Simulation summary

| Compound | Symmetry | Method | Frequency of the strongest IR mode [cm-1] | I_IR of the strongest band [km/mol] | Total intensity of the IR-active modes [km/mol] | Highest polar LO phonon frequency [cm-1] |
|---|---|---|---|---|---|---|
| ZrTeSe4 | P2/m, monoclinic | r2SCAN+rVV10 and r2SCAN | 96 | 1499 | 4212 | 246 |
| MoMgO4 | C2/c, monoclinic | r2SCAN+rVV10 and r2SCAN | 632 | 1429 | 4721 | 970 |
| Sr2B2O5 | P-1, triclinic | DFT (r2SCAN) | 1346 | 2413 | 6592 | 1479 |
| KSeCN | P2_1/c, monoclinic | r2SCAN+rVV10 and r2SCAN | 2101 | 358 | 844 | 2116 |
| double perovskite TiMgLa2O6 | - | DFT (r2SCAN) | 346 | 1785 | 11252 | 682 |
| AlCo2Ta2Sb | I-42d, tetragonal | DFT (r2SCAN) | 273 | 952 | 4163 | 359 |
| AlInP2 | P-4m2, tetragonal | DFT (r2SCAN) | 413 | 841 | 1806 | 450 |
| In4SiS4 | Cc | r2SCAN+rVV10 and r2SCAN | 98 | 536 | 4523 | 523 |